Calculated properties

An O atom (in C9H21O3Ti; bonded to C and Ti; one of 3 alike) of the adsorbed product of the step O-SiMe3* + Ti(OiPr)4 → O-Ti(OiPr)3* + SiMe3(OiPr) (earlier: SiMe3(NMe2) binds at O-H and loses NMe2 as HNMe2) on hydroxylated α-cristobalite SiO2(101) (single silanols, 4.9 OH/nm²) (coverage 0.61 per nm²) was studied in r²SCAN+rVV10 (remark: the product may have lower forms), where its bond distance R(O–C) equals 1.43 Å, its bond distance R(O–Ti) equals 1.78 Å and its height above the topmost non-hydrogen atom of the adsorbate-free surface equals 2.4 Å.
Vacancy-mediated Ni diffusion in RuSi [Pm-3m] (on Ru's site, paired with a vacancy of Ru) was studied in PBEsol on r²SCAN geometries (remark: not checked against measurements), where its Eb(solute–vacancy), with Eb > 0 for attraction equals 0.28 eV.
Within DD-PBE0 on HSE06 geometries, Se at the N position in AlN (charge 0, spin 1/2, about Cs symmetry, nucleus: Se with 4 Al at 2.28 to 2.36 Å, part of the defect, 2.36 Å from the atom with the most spin) (remark: the isotropic part lacks core polarization) is found to have a ⁷⁷Se isotropic hyperfine constant a_iso of -3.78 MHz and a ⁷⁷Se anisotropic HFCC A_dip (A∥ = A_iso + 2A_dip) of 0.31 MHz.
the Σ5 (210)[001] symmetric tilt coincidence-site-lattice boundary in CsCl-type NiAl with W occupying the Al site (one solute atom per 0.73 nm²) was studied in r²SCAN (remark: not checked against measurements; the host has moments that may be an artifact), where its Rice-Wang change in cleavage work per impurity atom (negative when embrittling), impurity left in place on cleavage equals 1.15 eV, its areal change in separation energy caused by the solute, with no solute rearrangement to other sites on the fracture surface equals 0.25 J/m^2 and its E_seg^FS (substitutional in bulk NiAl → as-cleaved surface site, negative = bound) equals 0.22 eV.
Within RPBE//rev-vdW-DF2, the decomposition of *RhH(PF3)4 to *RhH(PF3)3 and *PF3 on CO-modified Rh(111) (CO coverage 5.7 nm⁻²) (1.57 nm² cell) (remark: the reactant is unbound in this method, so this means little) is found to have an activation energy (Ea) relative to the adsorbed reactant state of 0.06 eV.
CaO [Fm-3m] (in shear on (111) along [11-2], other stresses relaxed) was studied in r²SCAN, where its shear force per unit deformed area at 1.4% shear strain equals 1.18 GPa, its shear force per unit deformed area at 3.5% shear strain equals 2.98 GPa, its shear force per unit deformed area at 7% shear strain equals 5.99 GPa, its shear force per unit deformed area at 10.5% shear strain equals 8.92 GPa, its shear force per unit deformed area at 14% shear strain equals 11.7 GPa and its shear force per unit deformed area at 17.5% shear strain equals 14.1 GPa.
A Sb–Si defect pair (Sb_Si–Si_i) in Si (net spin 0 μB at charge +1 and 1 μB at charge 0, in a metastable form at charge +1) was studied in DD-r²SCAN (remark: it has rearranged away from the named sites), where its (0/+1) charge transition level above the VBM equals 0.13 eV and its (0/+1) charge transition level below the CBM equals 1.02 eV.
Within r²SCAN, an In atom (bonded to 5 O; to 6 O without the defect; 2.45 Å from the defect) at an O vacancy holding two H (charge +2; as one H on metal and a hydroxyl; the missing O was bonded to 4 In; nearest metals In at 1.9 Å, In at 2.0 Å, In at 2.4 Å, In at 2.6 Å and In at 3.3 Å) in a-InZnO (In:Zn = 2:1) (remark: such values missed their lab check, which had only other elements; a learned potential made the glass; includes a lasting rearrangement of the glass) is found to have a QCC C_Q for In-115 of 271 MHz and an electric field gradient asymmetry parameter of 0.41.
An O atom (bonded to 2 Ga; 3.37 Å from the defect) at interstitial H (charge -1; as H on metal; nearest metals Ga at 1.8 Å, In at 2.1 Å, In at 2.4 Å, In at 3.3 Å and Ga at 3.5 Å) in a-InGaO (In:Ga = 1:2) was studied in r²SCAN (remark: such values missed their lab check; a learned potential made the glass; usually not the lowest form at this charge; includes a lasting rearrangement of the glass; the sign means little, as η is near 1), where its electric quadrupole coupling constant C_Q of the O-17 nucleus equals -4.87 MHz and its electric field gradient asymmetry parameter equals 0.99.
Within r²SCAN+rVV10, the reaction TiCl3* → TiCl2* + Cl* (further dissociation; following TiCl4 → TiCl3* + Cl*; the grafted Ti is bonded to three Pt of the surface) on clean (111) surface of Pt (1.07 nm² cell) (remark: not checked against measurements; its electronic state is in doubt) is found to have an energy of the products relative to the reactants of 0.36 eV and a reaction energy to the product, at the best site found of 0.25 eV.
Si3H8* → SiH3SiH2* + SiH3* on the (100) face of CoSi, Co/Si-terminated, with 3.4 CO nm⁻² preadsorbed (1.17 nm² cell) was studied in harmonic transition-state theory on optB88-vdW//rev-vdW-DF2 (remark: the same calculation in rev-vdW-DF2 missed its lab check on clean surfaces' barriers; the barrier may be too low, as DFT didn't follow the whole path), where its log10 of the reverse rate constant in s⁻¹ at 300 °C, per site at unit coverages equals -2.7 and its log10 of the reactive sticking coefficient at 300 °C, neglecting site blocking by the layer equals 0.0.
Within r²SCAN+rVV10//rev-vdW-DF2, the reaction HI* → H* + I* on Al/Co-terminated CoAl(110) precovered with 3.3 I per nm² (0.91 nm² cell) (remark: the same calculation in rev-vdW-DF2 missed its lab check on clean surfaces' barriers; the saddle is mainly another motion than the bond's breaking; the slab's lower magnetic state isn't used; the clean surface's value is doubtful) is found to have a ΔEa,app (covered − clean), with gas-phase reference states of -0.16 eV.
polar orthorhombic (Pca21) HfO2 with Al on 3.12% of the cation sites and P on 3.12% of the cation sites (stress-free, one quasi-random Hf30AlPO64 cell) was studied in r²SCAN (remark: a more distorted form of the stress-free polar phase is lower), where its average clamped static dielectric constant equals 23.0, its static dielectric tensor component ε11 at fixed strain, with 1 along the long axis a equals 19.1, its εb at fixed strain (static) equals 24.4 and its κ along the polar axis c (static, fixed strain) equals 25.7.
Li on Ga's site next to Si on Ga's site in wurtzite GaN [P63mc] (charge 0, Cs symmetry, local vibrational mode: the 6th highest of 11, in a phonon gap) was studied in r²SCAN (remark: its lab check passed, but had no case like this), where its harmonic vibrational frequency shift on substituting ³⁰Si for the defect's ²⁸Si equals -2.2 cm-1 and its isotope shift Δω of the harmonic mode frequency for the ⁶Li defect relative to the ⁷Li defect equals 9.3 cm-1.
Within r²SCAN+rVV10, a bilayer of WSiGeN4 (N-Si-N-W-N-Ge-N from the bottom) on WSiGeN4 (N-Ge-N-W-N-Si-N from the bottom) in AbBcBbA AbBcBbA stacking (sites lettered from the bottom, anions in capitals) (remark: not checked against measurements) is found to have an E_rel vs. AbBcBbA BcCaCcB stacking of 71.12 meV per unit cell and a perpendicular distance between facing atomic planes of neighbouring layers of 3.533 Å.
Within r²SCAN+rVV10, single Zr atom on unsupported 1H-phase MoSe2 monolayer with a pore left by removing one Mo and its full shell of six Se (where it lands) is found to have a Bader charge on the Zr atom of 1.71 e, a Hirshfeld moment on Zr of 0.01 μB, a total spin magnetic moment of 2 μB, a distance of closest approach between Zr and Se atoms of 2.73 Å and a distance of closest approach between Zr and Mo atoms of 3.21 Å.
The reaction HCl(g) → Cl(surface) + 1/2 H2(g) on initially bare CoSi2(111), ending in a Si-Co-Si trilayer, after adsorbing 3.6 Cl per nm² (1.10 nm² cell) was studied in RPBE//r²SCAN+rVV10 (remark: not checked against measurements), where its mean energy of reaction for building up this coverage from zero equals -0.64 eV.
Within RPBE//rev-vdW-DF2, the reaction CH2CHC* → CHCHC* + H* on Al-terminated D023-ZrAl3(110) (remark: not checked against measurements) is found to have a reaction energy at infinite separation of the adsorbed species of 0.16 eV.
Within HSE06 ΔSCF on r²SCAN+rVV10 geometries, a Cl atom (bonded to Mo) of intact adsorbed MoO2Cl2 on C-type (bixbyite) In2O3(111) without adsorbates (coverage 0.56 per nm²) (remark: not checked against measurements; at best metastable, as a reacted form is lower; less sure, as electrons probably drifted into a level that the hole pulls down) is found to have a Cl 2p3/2 binding energy minus that of Cl bonded to Mo in gaseous MoO2Cl2 of -2.24 eV.
the dissociation of adsorbed MoI4 into adsorbed MoI3 and I on CH3-precovered Mo(110) (7.1 CH3 per nm²) (1.12 nm² cell) was studied in RPBE//rev-vdW-DF2 (remark: the layer rearranges into a higher form than its reference, and a lower one may exist; an adsorbed state may be short-lived; the reactant is unbound in this method, so this means little), where its activation energy (Ea) relative to the adsorbed reactant state equals 0.58 eV.
the reaction Hf(N(CH3)2)2(NH2)(Cp)* → Hf(HN(CH3)2)(N(CH3)2)Cp(NH)* on Hf/N-terminated HfN(100) was studied in optB88-vdW//rev-vdW-DF2 (remark: the same calculation in rev-vdW-DF2 missed its lab check; a much lower path may exist), where its activation energy (Ea) relative to the adsorbed reactant state equals 1.87 eV.
An O atom (bonded to 3 In and 1 Ga; 3.78 Å from the defect) at an O vacancy with one H 3.6 Å away (charge -1; as H on metal; the missing O was bonded to 2 In and 1 Zn; the metals nearest to the vacant site are In at 1.6 Å, In at 2.1 Å, In at 2.2 Å, Zn at 2.6 Å and Zn at 3.1 Å) in amorphous In-Ga-Zn-O (In:Ga:Zn = 3:1:1) was studied in r²SCAN (remark: not checked against measurements; a learned potential made the glass; it may ionize in a larger cell; metals trap two of the electrons, and in HSE06 such forms are almost never as stable as charge +1; without the cell's charged background, about 0.2 eV higher per unit of positive charge; with the core hole its sign may differ), where its ΔEB(O 1s, initial state) with respect to the pristine-film O average equals -0.01 eV and its change in the atom's initial-state O 1s binding energy on introducing the defect equals -0.16 eV.
Within harmonic transition-state theory on rev-vdW-DF2, the reaction Ru(acac)2(CO)2* → Ru(acac)(CO)2* + acac* on Ru(10-11) (acac: acetylacetonate) (remark: this method missed its lab check on barriers) is found to have a log10(kf/s⁻¹) at 200 °C of 10.9, a log10(kf/s⁻¹) at 300 °C of 11.3, a log10(kf/s⁻¹) at 400 °C of 11.5, a log10 of the reverse rate constant in s⁻¹ at 300 °C, per site at unit coverages of -0.3 and a log10 of the reaction probability per gas-surface collision at 300 °C of 0.0.
Within r²SCAN-D4//ωB97X-D3(BJ), the product complex of the gas-phase reaction MoOCl4 + Si(OH)3(Si(OH)3) → MoO(Si(OH)3)Cl3 + SiCl(OH)3 (singlet; second reactant: a molecular model of an oxygen vacancy, which is an Si-Si bond; surface modeled: silica) (remark: not checked against measurements) is found to have a relative enthalpy at 298 K (vs. separated reactants) of -129.7 kJ/mol.
the gas-phase insertion pathway from Ti(CH3)Cl3 + SiF2 to Ti(SiF2CH3)Cl3 was studied in transition-state theory with Eckart tunneling on r²SCAN-D4//ωB97X-D3(BJ) (remark: the same calculation in ωB97M-V missed its lab check on rates; may be far slower at low pressure), where its log10 rate constant (cm3 molecule-1 s-1, 100 °C, high-P limit) equals -15.1, its log10 rate constant (cm3 molecule-1 s-1, 200 °C, high-P limit) equals -14.9, its log10 rate constant (cm3 molecule-1 s-1, 300 °C, high-P limit) equals -14.8 and its log10 rate constant (cm3 molecule-1 s-1, 400 °C, high-P limit) equals -14.7.
Within r²SCAN on HSE06 geometries, Al on Y's site next to N on O's site in cubic Y2O3 [Ia-3] (charge +2, spin 1/2, on the Y site with 6 O at a mean 2.28 Å, about C1 symmetry) is found to have a total spin population on the Al atoms of 0.00 electrons, a total spin population on the N atoms of 0.75 electrons, a total spin population on the O atoms of 0.24 electrons and a total spin population on the Y atoms of 0.01 electrons.
Within PBEsol + non-self-consistent spin-orbit coupling on rescaled r²SCAN geometries, PdSi [Pnma] (remark: not checked against measurements) is found to have an area-normalised bulk conductance in the ballistic limit ([100] direction, 300 K) of 0.601 ×10¹⁵ S/m².
Within HSE06, Mg on Hf's site next to a vacancy of O in HfZrO4 [Pc] (polar orthorhombic phase, Hf and Zr in alternate (001) planes, charge +1, spin 1/2, on the O site with 2 Hf and 1 Zr at a mean 2.11 Å, about C1 symmetry, nucleus: O with 2 Zr at 2.03 to 2.29 Å and 1 Hf at 2.11 Å, 2.55 Å from the atom with the most spin) (remark: this charge is never the stable one) is found to have a ¹⁷O A_iso of -16.0 MHz, a ¹⁷O anisotropic hfi parameter (A∥ − a)/2 of -16.2 MHz, a ¹⁷O quadrupole coupling constant of 2.04 MHz, an asymmetry parameter η of 0.86, a Voronoi spin population of the atom of 0.093 electrons and a s-projected spin magnetization within the atom's PAW sphere of 0.003 electrons.
a free-standing (01-12) film of 8 cation layers cut from α (corundum, R-3c) Al2O3 (indexed on a 4.8 × 4.8 × 13.0 Å cell, 2×2 cell, bare, doped with 2 Mg for Al and 1 O vacancy per 97 Å² cell, dopants in the outermost cation layer) was studied in PBEsol on r²SCAN+rVV10 geometries (remark: not checked against measurements), where its solution energy (taking up rock-salt MgO and giving off corundum) equals 0.357 eV per Mg and its dopant-induced shift in the vacuum-level step ΔE_vac (dopant side minus far side) equals -0.46 eV.
An O atom (bonded to 2 In and 1 Zn at 1.92 to 2.12 Å) in a-InZnO (In:Zn = 1:1) (defect-free, quenched sample 6) was studied in LAK on r²SCAN geometries (remark: such values missed their lab check; a learned potential made the glass), where its electric quadrupole coupling constant C_Q of the O-17 nucleus equals 3.42 MHz.
Within PBE0-D3(BJ)//ωB97X-D3(BJ), the WH2F4···AlH2F product complex formed by gas-phase ligand exchange between WHF5 and AlH3 (singlet) (remark: not checked against measurements) is found to have a relative enthalpy at 298 K (vs. separated reactants) of -238.4 kJ/mol.
An O atom (bonded to 1 Si at 1.65 Å, 1 Hf at 2.08 Å and 1 Zr at 2.31 Å; 3.2 Å from the defect's centre; 0.9 Å into the orthorhombic Hf0.5Zr0.5O2 from the interface) at an O vacancy (charge +2; 1.9 Å into the amorphous SiO2 from the interface) in a stack of orthorhombic Hf0.5Zr0.5O2(100) on amorphous SiO2 was studied in PBEsol ΔSCF on HSE06 geometries (remark: atoms' shifts narrowly missed their lab check; one small model of the interface; the alloy is an ordered stand-in; includes a wider rearrangement of the stack; atoms move off their sites; the defect has rebonded away from its first site), where its ΔEB(O 1s) relative to the mean defect-free o-Hf0.5Zr0.5O2 line equals 1.38 eV, its initial-state (ground-state) contribution to the O 1s CLS vs. the mean line in pristine orthorhombic Hf0.5Zr0.5O2 equals 0.77 eV and its final-state binding-energy shift ΔE_final of O 1s w.r.t. the interior average of defect-free o-phase Hf0.5Zr0.5O2 equals 0.61 eV.